Simulation summary

## Si-terminated fluorite CoSi2(111) / 7 atomic planes of N-terminated rock-salt TaN(111) / Si-terminated fluorite CoSi2(111) junction, bottom-to-top order, 9:13:9 commensurate interface supercell (surface cells per layer), max. strain 0.4%, layer-to-layer twist of close-packed rows 14°, then 14°, top and bottom electrodes aligned
DFT (PBEsol) results
remark: the same calculation in r2SCAN missed its lab check; an idealized interface; a layer is distorted or partly rebuilt; this functional has a lower form; counted to the lower form of the bare face
work of adhesion (between the lower CoSi2 and the TaN): 0.87 J/m²
work of adhesion (between the TaN and the upper CoSi2): 0.74 J/m²

## near-interface Al_Hf in an a-HfO₂/a-Al₂O₃ stack, 6-coordinated site (all O) in amorphous HfO₂, 1.1 Å away from interface 2
HISS results
remark: one site in one model; shallow levels aren't counted; includes a wider rearrangement of the stack
stable charge with the Fermi level at the VBM of amorphous HfO2: 1 e
stable charge with the Fermi level at the CBM of amorphous HfO2: -1 e

## amorphous SiO₂ with 4.1 OH/nm², band of the Si-O stretch of OH bonded to Si (mixed with the motion of the slab's own bonds; the lower in wavenumber of 2 such; 3 modes per cell), cell area 1.5 nm²
DFT (PBEsol) results
remark: not checked against measurements; one small patch, and a learned potential made the glass
infrared intensity (per cell, field normal to the surface): 64 km/mol

## polar o-ZrO₂ with 6.25% of the cations replaced by Ga and 1.56% of the O sites left vacant as compensation, lattice-matched to the polar phase's (001) plane under +2% biaxial strain, own minimum-energy orientation, cation disorder from a single Zr₃₀Ga₂O₆₃ SQS
HSE06 on r2SCAN+rVV10 geometries results
remark: not checked against measurements
theoretical band gap (counting any defect levels): 5.08 eV

## amorphous oxide with a metal composition of In:Ga:Zn = 5:1:3, O atom (neighbours Zn at 2.00 Å (which has 4 O), In at 2.11 Å (5 O), Zn at 2.15 Å (4 O), In at 2.22 Å (5 O); 3.76 Å from the defect) at an O vacancy holding one H (charge -1; as H on metal; the missing O was bonded to 2 In and 2 Zn; nearest metals In at 1.6 Å, In at 2.0 Å, Zn at 2.1 Å, Zn at 3.2 Å and Zn at 3.5 Å)
HSE06 ΔSCF on r2SCAN geometries results
remark: not checked against measurements; a learned potential made the glass; metals trap two of the electrons, and in HSE06 such forms are almost never as stable as charge +1; without the cell's charged background, about 0.2 eV higher per unit of positive charge
core-level O 1s binding-energy shift (relative to its element's mean in the defect-free film): 0.24 eV

## polar orthorhombic (Pca21) Hf0.5Zr0.5O2 with N on 3.12% of the anion sites and compensating vacancies on 1.56% of the O sites, (111) film at +2% biaxial strain, one quasi-random Hf16Zr16O61N2 cell, uniform polarization reversal through the tetragonal structure
r2SCAN+rVV10 results
remark: this method missed its lab check; real films switch at far lower fields
intrinsic coercive field from the path's steepest slope (forward): 9.8 MV/cm
intrinsic coercive field from the path's steepest slope (backward): 6.8 MV/cm

## amorphous In-Ga-O with In:Ga = 1:2, O atom (bonded to 3 In and 1 Ga; 2.80 Å from the defect) at an O vacancy (charge +2; the missing O was bonded to 2 In and 2 Ga; nearest metals In at 2.0 Å, Ga at 2.3 Å, Ga at 2.4 Å, In at 2.5 Å and In at 3.5 Å)
HSE06 on r2SCAN geometries results
remark: such values missed their lab check; a learned potential made the glass
quadrupole coupling C_Q of ¹⁷O: 2.26 MHz

## IrF₆* → IrF₅* + F* on H-precovered Al/Ir-terminated IrAl(110) (7.8 H/nm²), surface cell area 1.02 nm²
harmonic transition-state theory on rev-vdW-DF2 results
remark: this method missed its lab check on clean surfaces' barriers; the layer rearranges into a higher form than its reference, and a lower one may exist; may be too fast, as any rise to the separated fragments isn't counted
log10 of the reaction probability per collision from the gas (300 °C, if the layer doesn't block it): 0.0